When an oxygen–silicon divacancy (V_O–V_Si) in alpha-quartz silicon dioxide (charge -1, spin 1/2, about C1 symmetry, nucleus: O with 1 Si at 1.59 Å, with the most spin) is calculated with HSE06, the p-orbital spin population in the atom's PAW sphere is 0.404 electrons.